DFT-PBEsol predicts that RbNaHfF<sub>6</sub> (P4/nmm, no. 129) has an E<sub>f</sub> of -3.41 eV/atom.
DFT (r2SCAN) gives Ra<sub>2</sub>CdH<sub>6</sub> (Fm-3m, no. 225) a V/N of 16.5 Å^3/atom.
DFT-PBE predicts that LaMgIr<sub>2</sub>Si (P4/nmm, no. 129) has an E<sub>f</sub> of -0.67 eV/atom.
DFT (r2SCAN) predicts that RbV<sub>2</sub>HSe<sub>2</sub> (P4/mmm, no. 123) has an E<sub>f</sub> of -1.01 eV/atom.
DFT (r2SCAN) predicts that Y2Ni5Cu5 (Pmmm) has a calculated E<sub>gap</sub> of 0.00 eV.
r²SCAN+U gives Fe<sub>5</sub>O(OH)<sub>3</sub>F<sub>6</sub> (P1, no. 1) (remark: the magnetic order is undecided) a magnetic moment per atom of 0.00 Bohr magnetons per atom.
DFT-PBE predicts that CeZrCSe (P6<sub>3</sub>mc, no. 186) has a volumetric mass density of 7.11 g cm⁻³, a decomposition energy (negative if stable) of 267 meV atom⁻¹, a cohesive energy (E<sub>coh</sub>) of 6.34 eV/atom and an electronic DOS g(E<sub>F</sub>) of 0.81 per eV per atom.
r²SCAN+rVV10 gives RuReCl<sub>6</sub> (P-31m, no. 162) a V/N of 23.2 Å^3/atom.
rev-vdW-DF2 gives Bi<sub>2</sub>TeI (R-3m, no. 166) an E<sub>f</sub> of -0.24 eV/atom.
r²SCAN+rVV10 predicts that vacancy-ordered double perovskite Cs<sub>2</sub>SnBr<sub>6</sub> (Fm-3m, no. 225) has an energy of decomposition with release of solid Br of 1.11 eV per Br atom and a relative mass loss Δm/m<sub>0</sub> for the first Br removal step of 18.5 %.
DFT (r2SCAN) predicts that Th<sub>2</sub>Fe<sub>2</sub>Co<sub>15</sub> (R-3m, no. 166) has a magnetic moment per atom of 1.51 Bohr magnetons per atom.
DFT (r2SCAN) gives CuUO<sub>4</sub> (P2<sub>1</sub>/c, no. 14) a maximum local magnetic moment of 0.64 μB, a magnetization of 0.00 T and an energy of the lowest non-ferromagnetic order relative to the ferromagnetic state of -4 meV per magnetic atom.